Computed values

We ran DFT (PBEsol) on K5BaSrSb3 (I-4m2, no. 119) and found that its bulk elastic modulus is 16 GPa.

We ran DFT (PBE) on Hf3Nb5C5N3 (Amm2, no. 38) and found that its theoretical Eg is 0.00 eV.

When the (110) face of TiCoCu2 (Pmmm, no. 47) (4.3-Å-thick slab) is calculated with DFT-LDA (remark: doubtful), the mean density of states in a window of roughly ±0.2 eV centred on EF is 1.152 states/eV per atom and the maximum local spin moment is 0.632 μ_B.

We ran DFT-LDA on Ta2NbSi6 (C222, no. 21) and found that its mean density of states in a window of roughly ±0.2 eV centred on EF is 0.359 states/eV per atom.